Simulation summary

wurtzite-type GaN with calcium substituted on 8.33% and tin on 8.33% of the cation sites, zero stress, single Ga40Ca4Sn4N48 SQS, homogeneous polarization switching via the nonpolar h-BN-like phase by HSE06 on r2SCAN+rVV10 geometries (remark: not checked against measurements) => switching barrier 396.4 meV per formula unit
wurtzite-type GaN with magnesium substituted on 8.33% and hafnium on 8.33% of the cation sites, (0001) film, ε_xx = ε_yy = 0%, single SQS cell (Ga40Mg4Hf4N48), lowest unconstrained switching pathway found, 48 f.u. switched by PBEsol (remark: not checked against measurements) => switching barrier 97.0 meV per formula unit
polar orthorhombic Hf0.5Zr0.5O2 (space group 29) with cation-site Er at 6.25% and compensating O vacancies on 1.56% of the O sublattice, 0% biaxially strained (111) film, disorder represented by a single Hf15Zr15Er2O63 SQS, concerted polarization flip along the tetragonal pathway by r2SCAN (remark: not checked against measurements) => switching barrier 48.0 meV per formula unit, energy of the reversed state relative to the start, with the dopants left in place 14.5 meV per formula unit, spontaneous polarization (half the charge switched along c) 47.4 μC/cm²
Sn-doped polar orthorhombic ZrO2 (Pca2₁) with Sn on 6.25% of cation sites, film orientation (111), biaxial strain -2%, one Zr30Sn2O64 SQS, switching path: uniform, polar ↔ spacer layer swap by HSE06 on r2SCAN+rVV10 geometries (remark: not checked against measurements) => switching barrier 26.5 meV per formula unit